Cu<sub>4</sub>ScY<sub>5</sub>(110) (P4/mmm), 9.7-Å-thick slab | HSE06 hybrid DFT | work function: 3.09 eV
Al<sub>6</sub>NiFe<sub>5</sub>(010) (Cmmm), 12.1-Å-thick slab | r2SCAN meta-GGA (remark: doubtful) | work function: 4.50 eV
PdAuAl4, (101) film, about 14 Å thick ({111} on the underlying cubic axes), with Sn for the outermost Al | optPBE-vdW | work function: 4.41 eV
WTiN(110) (I4<sub>1</sub>md), 7.4-Å-thick slab | r2SCAN meta-GGA | work function: 3.56 eV
MoCu5 (P4/mmm), (110) surface, 9.0 Å film | r2SCAN meta-GGA | work function: 4.39 eV
BiRu<sub>2</sub>O<sub>6</sub>(11-20) (P-31m), 10.4-Å-thick slab | r2SCAN meta-GGA | work function: 5.37 eV
Ti4CoSn (P4/mcc), (101) surface, 8.0 Å film | r2SCAN meta-GGA | work function: 3.90 eV
LaBi3 (I4/mmm), (100) surface, 4.7 Å film | DFT (PBEsol) | work function: 3.69 eV
Ti8Si (I4/mmm), (100) surface, 4.3 Å film | HSE06 hybrid DFT | work function: 3.46 eV
Cu<sub>4</sub>Co<sub>3</sub>(11-20) (R3m), 5.0-Å-thick slab | r2SCAN meta-GGA | work function: 4.41 eV
Sc<sub>2</sub>BaAs<sub>2</sub>(101) (I4/mmm), 8.3-Å-thick slab | vdW-DF-cx | work function: 2.83 eV
PdCo<sub>2</sub>Fe<sub>3</sub>(101) (P4/mmm), 10.4-Å-thick slab | rMS-RPBEl | work function: 4.13 eV
Zn<sub>2</sub>AuNi<sub>3</sub>(110) (P4/mmm), 7.9-Å-thick slab | AM05 | work function: 4.42 eV
InPtSr(10-10) (P-62m), 19.7-Å-thick slab | DFT (PBEsol) | work function: 2.59 eV
Ni<sub>2</sub>W(10-10) (P6/mmm), 10.5-Å-thick slab | HISS | work function: 4.92 eV
Al<sub>4</sub>Cu<sub>3</sub>Mn(110) (P4/mmm), 10.3-Å-thick slab | HSE06 hybrid DFT | work function: 4.45 eV
BaPdSbO6 (No. 149), (11-20) surface, 5.3 Å slab | r2SCAN meta-GGA | work function: 6.81 eV
RuMoNb<sub>6</sub>(100) (I4/mmm), 6.8-Å-thick slab | HSE06 hybrid DFT | work function: 4.56 eV
AlGaPt<sub>2</sub>Sr(100) (I-4m2), 10.5-Å-thick slab | WC | work function: 3.38 eV
CrHfSi(100) (Pnma), 13.3-Å-thick slab | DFT (PBEsol) | work function: 3.35 eV
AlPtRhMn(110) (F-43m), 8.6-Å-thick slab | r2SCAN meta-GGA | work function: 4.80 eV
IrBaO<sub>5</sub>(001) (P-1), 13.2-Å-thick slab | DFT (PBEsol) | work function: 4.80 eV
Ti2TaCu6 (P6/mmm), (10-10) surface, 12.6 Å film | r2SCAN meta-GGA | work function: 4.69 eV
BiInSe<sub>2</sub>(10-10) (R-3m), 8.5-Å-thick slab | DFT (PBEsol) | work function: 3.98 eV
RhIrW, (010)-oriented slab, ~9 Å thick, indexed on the ordered crystal's axes | HSE06 hybrid DFT | work function: 5.16 eV
Pd5Ag7 (C2/m), (100) surface, 12.9 Å film | r2SCAN meta-GGA | work function: 4.80 eV
NiPt<sub>2</sub>Mg(100) (I4/mmm), 3.9-Å-thick slab | DFT (PBEsol) | work function: 4.17 eV
WZrGe(100) (Pnma), 14.0-Å-thick slab | HSE06 hybrid DFT | work function: 3.03 eV
Au<sub>2</sub>Pd<sub>8</sub>Te(100) (C2/m), 20.6-Å-thick slab | HSE12s | work function: 5.11 eV
Rh<sub>6</sub>Sc<sub>2</sub>B(111) (Fm-3m), 4.6-Å-thick slab | r2SCAN+SOC | work function: 4.65 eV
TaZr<sub>2</sub>S<sub>6</sub>, neutral S vacancy (next to 2 Ta and 1 Zr) in a sheet, 27-atom supercell | HSE06 hybrid DFT | work function: 5.27 eV
Al<sub>3</sub>IrHf<sub>3</sub>Si<sub>2</sub>(10-10) (P-62m), 17.0-Å-thick slab | HSE06 hybrid DFT | work function: 3.56 eV